1. Cs3Li3P2 (space group R-3m): BLYP formation energy -0.54 eV per atom